Calculated properties

With HSE06 hybrid DFT, we obtain for orthorhombic bismuth ferrite (100) (top layer 2 O, then Bi, from the bulk band edges) a conduction band minimum below the vacuum level of 3.46 eV.

With r2SCAN with HSE06 band edges, we obtain for La_{Ca} in SrCa4O5 in C2/m (site 4i at 0.4 0 0.6, in the growth that favours it most) (remark: further charges may be stable) a formation energy in the +1 charge state with the Fermi level at the valence band maximum of -3.81 eV.

With r2SCAN meta-GGA, we obtain for the (011) surface of Ca3SiO in Imma (ending in half a plane of O over 2 Ca) a calculated electronic band gap of the surface of 0.30 eV.

Calculations on the (111) surface of rock-salt CrN in Fm-3m (ending in half a plane of Cr over N) with r2SCAN meta-GGA yield a mean tensile surface stress (τ11 + τ22)/2 of 0.1 N/m.

Calculations on K2NaNiF6 (100) in I4/mmm (top layer 2 F, then K2NaNiF2, from the bulk band edges) with r2SCAN+U yield an ionization energy of 7.36 eV.

With r2SCAN meta-GGA, we obtain for the (Zn_{Ga}–Zn_{Ga}) defect complex in zincblende gallium antimonide in F-43m a pair binding energy (Zn_{Ga}^{-1} + Zn_{Ga}^{-1} -> (Zn_{Ga}–Zn_{Ga})^{-2}, isolated defects minus complex) of -0.22 eV.

Calculations on Y6Bi2SbTe3 (001) in C2/m (top layer a half-occupied layer of Te, then Y and Bi) with r2SCAN+rVV10 yield a work function Φ of 3.72 eV.

Calculations on PuSnCl5 in P21/m with r2SCAN+rVV10 yield a depth of the monolayer conduction band minimum below the vacuum level of 5.39 eV, a M_tot (monolayer) of 5 μB per formula unit, a geometric thickness of one layer (without vdW radii) of 4.47 Å, a layer-to-layer distance in the crystal of 6.16 Å and a shortest interatomic distance between layers of 3.41 Å.